DFT results

| compound | case | method | remark | quadrupole coupling C_Q of ⁶⁷Zn [MHz] | field-gradient asymmetry η |
|---|---|---|---|---|---|
| a-InGaZnO4 | Zn atom (bonded to 4 O and 1 H; to 5 O without the defect; 1.84 Å from the defect) at an O vacancy holding one H (charge +1; as H on metal; the missing O was bonded to 1 In, 1 Ga and 1 Zn; nearest metals Zn at 2.0 Å, Ga at 2.0 Å, In at 2.5 Å, Ga at 2.7 Å and Ga at 3.1 Å) | r²SCAN | such values missed their lab check; a learned potential made the glass | -21.4 | 0.44 |